We ran r²SCAN on r²SCAN+rVV10 geometries on an F atom (in C5HF6O2; bonded to C; one of 6 alike) of reacted hexafluoroacetylacetone (enol) (split into C5HF6O2 (on Hf) and H (on O)) on amorphous HfO2 with a surface OH density of 6.7 nm⁻² (coverage 0.84 per nm²) (remark: one small patch, and a learned potential made the glass; other products may be lower) and found that its initial-state Bader charge of F (no core hole) is -0.67 e, its F Bader charge (core-hole state, incl. hole charge) is 0.06 e, its extra electrons in the adsorbate's Bader volumes with the core hole relative to the ground state (overestimate of charge transfer) is 0.07 and its range (max − min) of F 1s shifts over like atoms in the initial-state approximation is 0.51 eV.
We ran r²SCAN on r²SCAN+rVV10 geometries on an F atom (in F4Hf; bonded to Hf; one of 3 alike) of reacted HfF4 (turned into ClF4Hf (with Cl from the slab, on Si)) on Cl–Si(100)(2×1) with one Si–Cl bond per dimer atom (coverage 0.85 per nm²) (remark: other products may be lower) and found that its initial-state Bader charge of F (no core hole) is -0.67 e, its F Bader charge (core-hole state, incl. hole charge) is 0.06 e, its extra electrons in the adsorbate's Bader volumes with the core hole relative to the ground state (overestimate of charge transfer) is 0.21 and its range (max − min) of F 1s shifts over like atoms in the initial-state approximation is 0.28 eV.
When an F atom (in F4W; bonded to W; F-W 1.83 Å) of reacted WF6 (split into F4W (on Al and N) and 2 × F (on Al)) on bare AlN(10-10) (coverage 1.08 per nm²) is calculated with r²SCAN on r²SCAN+rVV10 geometries (remark: other products may be lower), the initial-state Bader charge of F (no core hole) is -0.56 e, the F Bader charge (core-hole state, incl. hole charge) is 0.05 e and the extra electrons in the adsorbate's Bader volumes with the core hole relative to the ground state (overestimate of charge transfer) is 0.42.
We ran r²SCAN on F on N's site next to F on N's site in wurtzite GaN (space group P63mc) (charge +2, atom: F with 3 Ga at 2.05 to 2.15 Å and 1 F at 2.53 Å, part of the defect) and found that its ground-state partial charge on fluorine from Bader analysis is -0.80 e.
When F at an interstitial site (F(i)) in IrAl (space group Pm-3m, no. 221) (most stable site, F next to 2 Al and 2 Ir) is calculated with r²SCAN (remark: the real crystal is probably full of vacancies, unlike this ideal one), the partial charge on fluorine from Bader analysis is -0.96 e and the V_Bader(F) is 8.1 Å^3.
When an F atom (bonded to Al of the surface) of intact adsorbed NF3 on amorphous Al2O3 with 7.2 F per nm² (coverage 0.90 per nm²) is calculated with r²SCAN on r²SCAN+rVV10 geometries (remark: one small patch, and a learned potential made the glass; the surface is metastable, as it has a lower form; partly dissociated, with a bond stretched by over 18%; at best metastable, as a reacted form is lower; less sure, as electrons probably drifted into a level that the hole pulls down), the F Bader charge (core-hole state, incl. hole charge) is 0.04 e and the extra electrons in the adsorbate's Bader volumes with the core hole relative to the ground state (overestimate of charge transfer) is 0.38.
We ran r²SCAN on r²SCAN+rVV10 geometries on an F atom (bonded to P; one of 3 alike) of gaseous phosphorus trifluoride (PF3) (isolated molecule) and found that its initial-state Bader charge of F (no core hole) is -0.80 e and its F Bader charge (core-hole state, incl. hole charge) is 0.00 e.
When an F atom (bonded to Mo, and to Al of the surface; F-Mo 2.08 Å, F-surface Al 1.82 Å; one of 2 alike) of intact adsorbed MoF6 on pristine NiAl(110) (coverage 1.08 per nm²) is calculated with r²SCAN on r²SCAN+rVV10 geometries (remark: partly dissociated, with a bond stretched by over 18%), the initial-state Bader charge of F (no core hole) is -0.80 e, the F Bader charge (core-hole state, incl. hole charge) is -0.09 e and the extra electrons in the adsorbate's Bader volumes with the core hole relative to the ground state (overestimate of charge transfer) is 0.57.
When an F atom (bonded to 2 W of the surface) of reacted NF3 (split into N (on W) and 3 × F (on W)) on clean (110) surface of tungsten (coverage 0.88 per nm²) is calculated with r²SCAN on r²SCAN+rVV10 geometries (remark: other products may be lower), the initial-state Bader charge of F (no core hole) is -0.72 e, the F Bader charge (core-hole state, incl. hole charge) is -0.06 e and the extra electrons in the adsorbate's Bader volumes with the core hole relative to the ground state (overestimate of charge transfer) is 0.37.
We ran r²SCAN on r²SCAN+rVV10 geometries on an F atom (bonded to Ti of the surface; one of 2 alike) of reacted F2 (split into 2 × F (on Ti)) on pristine (001) facet of C54-type TiSi2 (coverage 0.64 per nm²) (remark: the thin slab distorts; the surface is metastable, as it has a lower form; other products may be lower) and found that its initial-state Bader charge of F (no core hole) is -0.68 e, its F Bader charge (core-hole state, incl. hole charge) is -0.01 e and its extra electrons in the adsorbate's Bader volumes with the core hole relative to the ground state (overestimate of charge transfer) is 0.34.
We ran r²SCAN on r²SCAN+rVV10 geometries on an F atom (in C4F5; bonded to C; F-C 1.40 Å) of reacted hexafluorobutadiene (split into C4F5 (on Ni and Si) and F (on Si)) on pristine (010) facet of Pnma NiSi (smallest lattice constant b) (coverage 0.89 per nm²) (remark: the thin slab distorts; the surface is metastable, as it has a lower form; other products may be lower) and found that its initial-state Bader charge of F (no core hole) is -0.65 e, its F Bader charge (core-hole state, incl. hole charge) is 0.04 e and its extra electrons in the adsorbate's Bader volumes with the core hole relative to the ground state (overestimate of charge transfer) is 0.59.
When a F-on-C substitution adjacent to F at an interstitial site (F(C)–F(i)) in 4H-SiC (space group P63mc, no. 186) (4H polytype, charge 0, on the C site with 4 Si at 1.89 Å, atom: F with 2 Si at 1.76 to 1.82 Å and 1 F at 2.04 Å, part of the defect) is calculated with r²SCAN, the ground-state partial charge on fluorine from Bader analysis is -0.97 e.
We ran r²SCAN on the bound F–vacancy pair, with the vacancy on the Hf site, in HfN (space group Fm-3m, no. 225) (F next to 3 Hf and 4 N) and found that its partial charge on fluorine from Bader analysis is -0.75 e and its V_Bader(F) is 9.2 Å^3.
When an F atom (in F5Mo; bonded to Mo, and to Ru of the surface; F-Mo 1.98 Å, F-surface Ru 2.17 Å; one of 2 alike) of the adsorbed product of the step MoF6 → MoF5* + F* on clean (0001) surface of ruthenium (coverage 0.99 per nm²) is calculated with r²SCAN on r²SCAN+rVV10 geometries (remark: the product may have lower forms), the initial-state Bader charge of F (no core hole) is -0.64 e, the F Bader charge (core-hole state, incl. hole charge) is -0.02 e and the extra electrons in the adsorbate's Bader volumes with the core hole relative to the ground state (overestimate of charge transfer) is 0.63.
We ran r²SCAN on a F-on-O substitution adjacent to H at an interstitial site (F(O)–H(i)) in sinoite (Si2N2O) (charge -2, atom: F with 1 Si at 1.75 Å, part of the defect) and found that its ground-state partial charge on fluorine from Bader analysis is -0.88 e.
When an F atom (bonded to Ti; F-Ti 1.76 Å) of intact adsorbed TiF4 on clean Si-Co-Si trilayer-terminated CoSi2(111) (coverage 0.91 per nm²) is calculated with r²SCAN on r²SCAN+rVV10 geometries, the initial-state Bader charge of F (no core hole) is -0.62 e, the F Bader charge (core-hole state, incl. hole charge) is 0.02 e and the extra electrons in the adsorbate's Bader volumes with the core hole relative to the ground state (overestimate of charge transfer) is 0.65.
We ran r²SCAN on r²SCAN+rVV10 geometries on an F atom (bonded to S; F-S 1.67 Å; one of 2 alike) of intact adsorbed SF4 on bare Ir(111) (coverage 0.98 per nm²) (remark: at best metastable, as a reacted form is lower) and found that its initial-state Bader charge of F (no core hole) is -0.66 e, its F Bader charge (core-hole state, incl. hole charge) is 0.00 e and its extra electrons in the adsorbate's Bader volumes with the core hole relative to the ground state (overestimate of charge transfer) is 0.56.
We ran r²SCAN on r²SCAN+rVV10 geometries on an F atom (bonded to C of the surface; accepting an H bond from O) of reacted XeF2 (split into Xe (with no bond to the surface), F (on Si) and CH3F (with CH3 from the slab, with no bond to the surface)) on (101) face of alpha-cristobalite SiO2 with 2.4 O-bound trimethylsilyl groups and 2.4 OH groups per square nanometre (coverage 0.61 per nm²) (remark: one of several forms of this termination; other products may be lower) and found that its initial-state Bader charge of F (no core hole) is -0.69 e, its F Bader charge (core-hole state, incl. hole charge) is 0.05 e and its extra electrons in the adsorbate's Bader volumes with the core hole relative to the ground state (overestimate of charge transfer) is 0.26.
We ran r²SCAN on a Cl-on-O substitution adjacent to a F-on-O substitution (ClO–FO) in monoclinic ZrO2 (space group P21/c, no. 14) (charge +2, on the O site with 3 Zr at 2.05 to 2.16 Å, atom: F with 3 Zr at 2.16 to 2.43 Å, 4 O at 2.54 to 2.63 Å and 1 Cl at 2.71 Å, part of the defect) and found that its ground-state partial charge on fluorine from Bader analysis is -0.81 e.
We ran r²SCAN on a substitutional Sn impurity adjacent to F at an interstitial site (Sn(Ge)–F(i)) in Ge-I (at the measured lattice, charge -1, atom: F with 1 Sn at 2.33 Å and 9 Ge at 2.47 to 2.94 Å, part of the defect) and found that its ground-state partial charge on fluorine from Bader analysis is -0.86 e.
When F migration by the interstitial mechanism in Pd2Si (space group P-62m) (at the highest saddle for diffusion in three dimensions, F next to 1 Si) is calculated with r²SCAN, the partial charge on fluorine from Bader analysis is -0.92 e and the V_Bader(F) is 9.3 Å^3.
When F on O's site next to a vacancy of Ti in anatase TiO2 (space group I41/amd) (charge -3, atom: F with 2 Ti at 1.96 to 1.97 Å, part of the defect) is calculated with r²SCAN, the ground-state partial charge on fluorine from Bader analysis is -0.73 e.
We ran r²SCAN on F_N at the (111) CTB with a cation twin plane in TiN (space group Fm-3m, no. 225) and found that its fluorine Bader net charge at the nearest site to the fault plane is -0.89 e, its nearest-neighbour distance of F at the site closest to the fault plane is 2.238 angstrom, its net atomic charge of F from Bader analysis, far from the fault is -0.90 e, its dNN(F) far from the fault is 2.31 angstrom and its ΔV_rel at a site remote from the fault plane is 4.3 Å^3.
We ran r²SCAN on F replacing O at the I2 fault, (0001) plane, in ZnO (space group P63mc, no. 186) (charge +1) and found that its fluorine Bader net charge at the nearest site to the fault plane is -0.80 e, its nearest-neighbour distance of F at the site closest to the fault plane is 2.166 angstrom, its net atomic charge of F from Bader analysis, far from the fault is -0.81 e and its dNN(F) far from the fault is 2.164 angstrom.
We ran r²SCAN on one additional F atom incorporated in an amorphous Ta4N5 matrix (in one cell, at the most stable site, with nearby atoms Ta 2.23, Ta 2.26, N 2.44, Ta 2.65, Ta 2.73 Å away) (remark: a learned potential made the glass) and found that its AIM charge of F is -0.82 e, its est. partial vol. of F is -0.2 Å^3 and its displacement of the most displaced host atom (N) is 0.22 angstrom.
When an F atom (bonded to Si of the surface; F-surface Si 1.62 Å; one of 2 alike) of reacted ClF3 (split into Cl (on Si) and 3 × F (on Si)) on H-terminated Si0.5Ge0.5(100)-(2×1) (one H per dimer atom) (coverage 0.82 per nm²) is calculated with r²SCAN on r²SCAN+rVV10 geometries (remark: one random arrangement of the alloy; other products may be lower), the initial-state Bader charge of F (no core hole) is -0.87 e, the F Bader charge (core-hole state, incl. hole charge) is -0.07 e, the extra electrons in the adsorbate's Bader volumes with the core hole relative to the ground state (overestimate of charge transfer) is 0.17 and the range (max − min) of F 1s shifts over like atoms in the initial-state approximation is 0.11 eV.
We ran r²SCAN on interstitial F next to interstitial F in InGaZnO4 (space group P2/m) (Ga and Zn ordered in rows, charge -2, on the O site with 2 Ga at 1.90 Å and 2 Zn at 1.99 to 2.34 Å, atom: F with 1 Ga at 1.87 Å, 2 Zn at 1.99 to 2.18 Å and 2 O at 2.37 to 2.42 Å, part of the defect) and found that its ground-state partial charge on fluorine from Bader analysis is -0.80 e.
We ran r²SCAN on the off-center F_Mo defect in Mo (space group Im-3m, no. 229) (108-site supercell) and found that its partial charge on fluorine from Bader analysis is -0.79 e, its nearest F–Mo separation is 2.18 angstrom, its displacement of F from the ideal lattice site is 1.05 angstrom, its number of nearest neighbors of the F atom is 5, its Ω_rel is -1.5 Å^3 and its lowest eigenvalue of the elastic dipole tensor is -3.2 eV.
We ran r²SCAN on an Al-on-Sn substitution adjacent to a F-on-O substitution (AlSn–FO) in rutile SnO2 (charge 0, atom: F with 2 Sn at 2.17 Å, 1 Al at 2.25 Å and 5 O at 2.62 to 2.80 Å, part of the defect) and found that its ground-state partial charge on fluorine from Bader analysis is -0.81 e.
When an F atom (bonded to S; one of 2 alike) of intact adsorbed SF4 on clean (111) surface of rhodium (coverage 1.01 per nm²) is calculated with r²SCAN on r²SCAN+rVV10 geometries, the initial-state Bader charge of F (no core hole) is -0.64 e, the F Bader charge (core-hole state, incl. hole charge) is 0.01 e and the extra electrons in the adsorbate's Bader volumes with the core hole relative to the ground state (overestimate of charge transfer) is 0.71.
We ran r²SCAN on one additional F atom incorporated in an amorphous Ti42Si8N50 matrix (in one cell, at the most stable site, with nearby atoms Ti 2.03, Ti 2.10, Ti 2.36 Å away) (remark: a most stable site has a host atom moved to another place, and a lower one may have been missed; a learned potential made the glass) and found that its AIM charge of F is -0.81 e, its est. partial vol. of F is 7.5 Å^3 and its displacement of the most displaced host atom (N) is 2.88 angstrom.
We ran r²SCAN on r²SCAN+rVV10 geometries on an F atom (bonded to Cl) of gaseous chlorine monofluoride (ClF) (isolated molecule) and found that its initial-state Bader charge of F (no core hole) is -0.40 e and its F Bader charge (core-hole state, incl. hole charge) is 0.18 e.